Calculated properties

Calculations on benzotriazole adsorbed on Si(100)-(2×1), with one OH and one H on each dimer, and every OH on the same side of the row (adsorbed as the whole molecule, 0.85 per square nanometre) with ωB97M-V//r²SCAN+rVV10 (remark: not checked against measurements) yield an adsorption energy, defined as E(adsorbate/surface) − E(surface) − E(free adsorbate) of -0.91 eV.

Calculations on HCl on the OH/H-terminated Si0.5Ge0.5(100) surface (OH on each dimer's Si, H on its Ge, on alternate sides of the row) (adsorbed as the whole molecule, 0.82 per square nanometre) with RPA@PBEsol//r²SCAN+rVV10 (remark: not checked against measurements; one random arrangement of the alloy) yield an adsorption energy, defined as E(adsorbate/surface) − E(surface) − E(free adsorbate) of -0.36 eV.

With r²SCAN+rVV10, we obtain for Mo(110) with adsorbed C2H4 and no other surface species or termination layer (adsorbed as the whole molecule, 0.89 per square nanometre) (remark: this method missed its lab check; at best metastable, as a reacted form is lower in r2SCAN+rVV10) an adsorption energy, defined as E(adsorbate/surface) − E(surface) − E(free adsorbate) of -2.04 eV.

Calculations on fluorine atom bound to the bare copper(111) surface (coverage of 1.14 × 10¹⁴ cm⁻²) with vdW-DF2 (remark: the same calculation in r2SCAN+rVV10 missed its lab check) yield an adsorption energy, defined as E(adsorbate/surface) − E(surface) − E(free adsorbate) of -3.93 eV and a ΔE_ads relative to ½ F2(g) of -3.01 eV.

With optB88-vdW//rev-vdW-DF2, we obtain for C2H6 adsorbed on Si-terminated hexagonal MoSi2(10-11) (remark: the same calculation in rev-vdW-DF2 missed its lab check) an energy of adsorption (negative = exothermic) of -0.31 eV and an E_form using CH4 gas and H2 gas as references of 0.41 eV.

Calculations on NH3 on the hydrogen-terminated diamond (111) surface (one H per top-layer C atom) (adsorbed as the whole molecule, 1.14 per square nanometre) with RPBE-D3//r²SCAN+rVV10 (remark: not checked against measurements) yield an adsorption energy, defined as E(adsorbate/surface) − E(surface) − E(free adsorbate) of -0.14 eV.

Calculations on CH3CCC(CH3)O on the Co/Si-terminated (110) surface of CoSi2 with optB88-vdW//rev-vdW-DF2 (remark: the same calculation in rev-vdW-DF2 missed its lab check) yield an energy of adsorption (negative = exothermic) of -3.11 eV and a reaction energy to form it from the gases CH4, H2O and H2 of 4.23 eV.

Calculations on NH3 on the Hf/N-terminated (100) surface of HfN with optB88-vdW//rev-vdW-DF2 (remark: the same calculation in rev-vdW-DF2 missed its lab check; the program warned about an electronic state) yield an energy of adsorption (negative = exothermic) of -1.11 eV.